{"formula": "In9Sn2Bi", "sg": "#123", "case": "neutral antisite Bi on the Sn sublattice, 24 atoms/cell", "xc": "DFT-r2SCAN", "remark": "doubtful: the cells may differ in a second way, such as a distortion that only some of them made, so their differences needn't come from the stated change", "density of states within about 0.4 eV of the Fermi level [states/eV per atom]": 0.469}
{"formula": "chromium tetraphosphide", "sg": "#15", "xc": "AM05", "density of states within about 0.4 eV of the Fermi level [states/eV per atom]": 0.312}
{"formula": "Rh2Co5", "sg": "#166", "case": "Ir at the Co position (site 1 of 3), x_Ir = 20%", "xc": "vdW-DF-C09", "density of states within about 0.4 eV of the Fermi level [states/eV per atom]": 1.320, "spin polarisation near the Fermi level [%]": -23.06, "net spin moment of the cell [μB]": 7.135, "largest spin moment on one atom [μB]": 1.712}
{"formula": "Ti2V2GeSi", "sg": "#99", "case": "neutral Ge vacancy, 24 atoms/cell", "xc": "DFT-r2SCAN", "density of states within about 0.4 eV of the Fermi level [states/eV per atom]": 0.727}
{"formula": "V8Ga2C3N3", "sg": "P-3m1", "case": "B substituting for C (site 1 of 2), 16.7% B", "xc": "DFT-PBEsol", "density of states within about 0.4 eV of the Fermi level [states/eV per atom]": 0.600}
{"formula": "IrAl3", "sg": "#194", "xc": "WC", "density of states within about 0.4 eV of the Fermi level [states/eV per atom]": 0.227}
{"formula": "Mg6La2Si3", "sg": "#157", "xc": "DFT-PBEsol", "density of states within about 0.4 eV of the Fermi level [states/eV per atom]": 0.234}
{"formula": "Rh2NiIn3", "sg": "#164", "xc": "OFR2", "density of states within about 0.4 eV of the Fermi level [states/eV per atom]": 0.557}
{"formula": "Ta3B4", "sg": "#71", "case": "Sr at the Ta position (7-fold site), site fraction 1/15", "xc": "DFT-r2SCAN", "density of states within about 0.4 eV of the Fermi level [states/eV per atom]": 0.222}
{"formula": "CaIr4Si2", "sg": "#136", "xc": "HSE12", "density of states within about 0.4 eV of the Fermi level [states/eV per atom]": 0.303}
{"formula": "FeB-type zirconium monogermanide", "case": "As at the Ge position, site fraction 1/16", "xc": "HSEsol", "density of states within about 0.4 eV of the Fermi level [states/eV per atom]": 0.258}
{"formula": "LaZrNi8B2", "sg": "#191", "case": "neutral antisite Zr on the Ni sublattice (6-fold site), 36 atoms/cell", "xc": "DFT-PBEsol", "density of states within about 0.4 eV of the Fermi level [states/eV per atom]": 0.575}
{"formula": "Y3SeS2", "sg": "#164", "case": "neutral native S interstitial, 24 atoms/cell", "xc": "DFT (LDA)", "density of states within about 0.4 eV of the Fermi level [states/eV per atom]": 0.423}
{"formula": "In2SnGeTe4", "sg": "#10", "case": "neutral antisite Sn on the Ge sublattice, 32 atoms/cell", "xc": "BLYP", "density of states within about 0.4 eV of the Fermi level [states/eV per atom]": 0.424}
{"formula": "La4Au3Pb", "sg": "#25", "xc": "vdW-DF3-opt1", "density of states within about 0.4 eV of the Fermi level [states/eV per atom]": 1.016}
{"formula": "PtNi3CuAl3", "sg": "#99", "case": "Co at the Pt position, site fraction 1/4", "xc": "DFT-PBEsol", "density of states within about 0.4 eV of the Fermi level [states/eV per atom]": 0.468}